First-principles data

With r²SCAN+SOC, we obtain for Zr3Ta5N8 (Amm2, no. 38) (on the lattice of Ta5Nb3N8) a DOS within ~0.4 eV of E_F of 0.311 states/eV per atom.
Calculations on Ag3Te6BrCl2 (P1) with SG4 (remark: doubtful: the average over energy may be far from the value at the Fermi level itself, and can even change the other way) yield a DOS within ~0.4 eV of E_F of 0.249 states/eV per atom.
With DFT-r2SCAN, we obtain for Sc3SnO2 (P63/mmc, no. 194) (+1.5% shear strain between [0001] and [1-100]) a DOS within ~0.4 eV of E_F of 0.460 states/eV per atom, an E_strain of 0.870 meV/atom and a shearing stress (τ) of 1.272 GPa.
With DFT-r2SCAN, we obtain for Cu3AsSe4 (Amm2) a DOS within ~0.4 eV of E_F of 0.536 states/eV per atom and an energy difference ΔE with respect to the I-42m ordered configuration of 58.25 meV/atom.